With DFT-PBEsol, we obtain for Ga substituting for B in W2B (I4/mcm) (1 in 8) a substitution energy of 2.38 eV.
With DFT-PBEsol, we obtain for the point defect Ru_Ir in ZrTaIr2 (P4/mmm) (1/16 substitution) a substitution energy of 0.58 eV.
With DFT-PBEsol, we obtain for the point defect Mo_V (site 2 of 3) in V7Ir (I4/mmm) (1/28 substitution) a substitution energy of -0.10 eV.
Calculations on Hf substituting for V (next to 4 Ti and 4 V) in TiV2Ir (F-43m) (1 in 16) with vdW-DF2 (remark: doubtful: it includes the strain energy of another functional's geometry) yield a substitution energy of 0.72 eV.
Calculations on Y substituting for Sc in ScCuZnAl (F-43m) (1 in 8) with DFT-r2SCAN (remark: doubtful: it includes the strain energy of another functional's geometry) yield a substitution energy of 0.22 eV.
With DFT-PBEsol, we obtain for the point defect Ge_Al (9-fold site) in La3NiAl5 (P31m) (1/15 substitution) a substitution energy of -1.10 eV.
Calculations on the point defect Y_Sr (8-fold site) in SrHfO3 (Cmcm) (1/8 substitution) with DFT-HSE06 yield a substitution energy of 1.77 eV.
With PET-OMAD-S (machine-learned potential), we obtain for Al substituting for Ta in rock-salt TaC (Fm-3m) (1 in 16) a substitution energy of 1.65 eV.
With SevenNet-0 (machine-learned potential), we obtain for the point defect Cd_Mn in CrMn2Si (Fm-3m) (1/16 substitution) a substitution energy of 3.60 eV.
Calculations on Zn substituting for Cu in KNa2Cu3P2 (R-3m) (1 in 12) with DFT-PBEsol yield a substitution energy of 0.39 eV.
With r2SCAN+rVV10, we obtain for the point defect Cu_Ni (site 2 of 4) in Sc3Ni7P4 (C2/m) (1/14 substitution) (remark: doubtful: it includes the strain energy of another functional's geometry) a substitution energy of 0.51 eV.
Calculations on the point defect Mn_Ni in A15 V3Ni (1/8 substitution) with DFT-r2SCAN yield a substitution energy of 0.19 eV.